Computed values

Q: What does PBEsol give for the band of the skeletal bend at CH bonded to two C and Ru (mixed with the bend of CH bonded to two C and Ru; skeletal bend at Ru bonded to five C and two O; the higher in wavenumber of 2 such; one mode per cell) at the reacting site before the step O-Ru(C5H5)* + HCOOH → O-Ru(O2CH)* + CpH (earlier: RuCp2 binds at O-H and loses Cp as CpH) on α-cristobalite SiO2(101) surface with 4.9 single silanol groups per nm² (1.6 nm² surface cell) (remark: not checked against measurements)?
A: The IIR per cell (E ⊥ surface) is 2.4 km/mol.